Simulation summary

Task: estimate the r2SCAN+rVV10 result for the etch step (*Ge)(*Si)(*SiH)GeH + H(g) → (*Ge)(*Si)GeH2 + *SiH• (H• breaking the Ge-Si dimer bond, from the Ge side) on hydrogen-passivated Si0.5Ge0.5(100)-2×1 surface with a single H bonded to every dimer atom (at a site with one Ge that starts bonded to H at 1.54, Si at 2.40, Si at 2.46 and Ge at 2.44 Å, whose 2.46 Å bond breaks, 1.22 nm² cell) (remark: one random arrangement of the alloy).
Answer: zero-point correction to the reaction energy (from the separated reactants to the product) 0.16 eV